When Al3Ga2PAs4 [#44] is calculated with GFN1-xTB (tight binding) (remark: without LO-TO splitting), the highest phonon wavenumber at q = 0 (without LO–TO splitting) is 383 1/cm. We ran GLLB-SC on MgTl2SiTe4 [#121] and found that its CBM effective mass is 0.44 m0. We ran PBEsol on Ca2PtSn [#123] and found that its elastic stiffness coefficient c44 is 34.61 GPa, its Drude ħω_p (rms average over x, y and z) is 5.675 eV, its Drude plasma frequency for light polarized in the basal plane is 6.422 eV, its free-carrier plasma energy in the c direction is 3.759 eV, its direction-averaged resistivity scaling figure of merit (ρ0λ) is 15.21 10⁻¹⁶ Ω m² and its ab-plane ρ × λ is 12.28 10⁻¹⁶ Ω m². We ran SevenNet-0+D3(BJ) (machine-learned potential) on CsBaBr3 [#140] (remark: without LO-TO splitting) and found that its highest phonon wavenumber at q = 0 (without LO–TO splitting) is 137 1/cm. We ran PET-OMat-S (machine-learned potential) on NbAuAl2 [#123] ((100) biaxial strain, ε = +2%) and found that its mean atomic volume is 16.6 Å3/atom. When Lu3Sb2S [#164] is calculated with HISS, the mean atomic volume is 25.1 Å3/atom. We ran TASK on AuAlS2 [R-3m] and found that its CBM effective mass is 0.36 m0. When PH2F3 [Cmcm] (at 1.5 GPa) is calculated with rVV10, the lowest optical-branch frequency at the BZ center (negative for an imaginary mode) is -40.45 1/cm. We ran PBEsol on Hg4As5P3 [#1] and found that its E_form is 0.06 eV/atom. We ran LDA on MgZnBe2Se4 [I-4] and found that its CBM effective mass is 0.37 m0. When CH4 [I-43m] (at 1.5 GPa) is calculated with SCC-DFTB+LJ (tight binding), the computed direct band gap is 17.48 eV. We ran PBEsol on HfZrMoAu [#99] (remark: without LO-TO splitting) and found that its highest phonon wavenumber at q = 0 (without LO–TO splitting) is 220 1/cm. We ran PBEsol on Zr2Ru3In [#123] (lattice parameters set to Ta2Ru3In values) and found that its 300 K lattice-scattering resistivity in the basal plane is 7.107 micro-ohm cm, its phonon-limited resistivity along the c axis at 300 K is 7.088 micro-ohm cm, its EPC constant λ is 0.161 and its 300 K electron mean free path is 22.97 nm. When cesium sodium iron chloride double perovskite (+1.5% shear deformation between [001] and [110]) is calculated with mBEEF, the magnetization M is 0.50 μ_B/atom. We ran SevenNet-l3i5 (machine-learned potential) on cesium bifluoride (CsHF2) [#166] and found that its elastic stiffness coefficient c11 is 33.69 GPa, its elastic stiffness coefficient c12 is 26.96 GPa, its elastic stiffness coefficient c13 is 24.60 GPa, its elastic stiffness coefficient c33 is 32.23 GPa and its elastic stiffness coefficient c44 is -1.87 GPa. When BaCaF2 [#166] (uniaxial [11-20] strain of +0.8%) is calculated with SevenNet-l3i5+D3(BJ) (machine-learned potential), the mean atomic volume is 25.2 Å3/atom. When Cd2SCl2 [#164] is calculated with r2SCAN+D3(BJ), the calculated density is 4.780 g cm⁻³, the mean NN distance is 2.659 Å, the lattice parameter a is 3.839 Å, the lattice parameter c is 8.919 Å and the mean bond length between the Cd site and its 6 nearest neighbours is 2.680 Å. We ran vdW-DF2 on PtAg3 [#221] and found that its lowest optical-branch frequency at the BZ center (negative for an imaginary mode) is 85.74 1/cm. We ran PBEsol on KGeO6I [#149] and found that its CBM effective mass is 0.63 m0. When CsKH2S2 [#6] ((100) biaxial strain, ε = +1%) is calculated with r2SCAN (remark: doubtful: two programs disagree under PBEsol), the lattice parameter a is 4.486 Å. When TiVCo2As2 [#115] is calculated with r2SCAN+rVV10, the E_form is -0.63 eV/atom. When SrPdCl6 [#148] is calculated with r2SCAN, the mean atomic volume is 26.0 Å3/atom. We ran vdW-DF3-opt2 on SrLaAu2P2 [#164] and found that its density of electronic states g(E) within roughly 0.2 eV on either side of the Fermi level is 0.374 states/eV per atom. When CaAg3Ga [I4mm] (on the lattice of SrAg3Ga) is calculated with HSE06, the computed VBM–CBM gap is 0.00 eV.